r2SCAN run on orthorhombic lanthanum indium selenide La3InSe6 (P21212, No. 18) finished: volume = 28 Å³ per atom
r²SCAN+rVV10 run on Cs2C14Te3 (P-1) finished: net magnetic moment = 0.0 μB per atom
r2SCAN run on niobium indium carbide MAX phase (P63/mmc, No. 194) finished: shear modulus = 104 GPa, Young's modulus = 259 GPa
r2SCAN run on TiAs2O7 (C2) finished: formation energy = -1.9 eV per atom
r2SCAN run on tetragonal Cu2AlBS4 (I-4, No. 82) finished: volume = 16 Å³ per atom
r2SCAN run on monoclinic barium zirconium iridium telluride BaZr2IrTe6 (C2/m, No. 12) finished: shear modulus = 14 GPa, Young's modulus = 37 GPa
HSE06 run on tetragonal zinc sulfide Zn19S18 (P-4m2, No. 115) finished: calculated band gap = 2.6 eV
r2SCAN run on tetragonal Ta5Ge2Si (I4/mcm, No. 140) finished: bulk modulus = 216 GPa
r2SCAN run on triclinic Cs3CoFeWN4 (P-1, No. 2) finished: formation energy = -0.3 eV per atom
r2SCAN run on Ba8Ta16O31 (I4/mmm) finished: formation energy = -2.9 eV per atom
PBE0 run on orthorhombic CaLuHfO3N (Pnma, No. 62) finished: calculated least direct gap = 4.75 eV, calculated band gap with spin-orbit coupling = 4.75 eV, density = 8.30 g/cm³, energy above competing phases = 76 meV/atom
the study of doping limits (r²SCAN+rVV10, against HSE06's band edges) run on α-tin selenide (Pnma, No. 62) finished: p-type doping limit above the valence-band top = -0.40 eV, n-type doping limit below the conduction-band bottom = -0.04 eV
r²SCAN+U+rVV10 run on (001) monoclinic sodium nickel aluminum oxide NaNi2AlO6 surface (Cc, No. 9), no spin (remark: may be polar) finished: surface energy = 1.2 J/m²
r2SCAN run on trigonal TaZnCN (P3m1, No. 156) finished: formation energy = -0.4 eV per atom
DD-RSH-CAM, as a correction to r²SCAN run on (10-10) hexagonal Pr4Th6H6Se15 surface (P63/m, No. 176) (remark: 4f levels left out) finished: ionisation energy by DD-RSH-CAM = 6.54 eV, electron affinity by DD-RSH-CAM = 4.81 eV
r2SCAN run on RuTaO4 (P-421m) finished: largest atomic moment = 0.47 μB, magnetisation = 0.00 T, lead of parallel spins over the best other order = -11.5 meV per magnetic atom